Calculated properties

When the BaZn3(BO3)2F2(10-10) surface (space group P-3) (outermost layer ZnF (out of ZnBF), subsurface O, B (out of ZnBF) and O, from the bulk band edges) is calculated with r2SCAN meta-GGA, the electron affinity is 3.32 eV. When the KPrS2(0001) surface (space group R-3m) (outermost layer half a plane of K, subsurface S) is calculated with r2SCAN+rVV10, the E_surf is 0.62 J/m2. We ran r2SCAN meta-GGA on the hexagonal ZnTiO3(10-14) surface (outermost layer O, subsurface 2 O) and found that its outward displacement of the outermost O atoms relative to the slab centre is -0.05 Å. When the Sr3ZnPtO6(01-12) surface (space group R-3c) (outermost layer O, subsurface SrZn, from the bulk band edges) is calculated with HSE06 hybrid DFT, the electron affinity is 1.29 eV. When Ag2HgGeSe4 (space group I-42m) is calculated with r2SCAN+rVV10, the volume per atom is 26.1 Å^3/atom. We ran r2SCAN+rVV10 on the BaIn2Te2S2(010) surface (space group Cccm) (outermost layer half a plane of Ba, subsurface S, from the bulk band edges) and found that its electron affinity is 2.07 eV. We ran r2SCAN meta-GGA on the BaPtP(110) surface (space group P2_13) (outermost layer Ba, subsurface BaPtP) and found that its isotropic surface stress f (tensile positive) is 0.6 N/m. When the neutral Se vacancy in OsSbSe (space group P2_1/c) (Se-rich) is calculated with r2SCAN meta-GGA, the total magnetic moment change ΔM is 0.0 μ_B.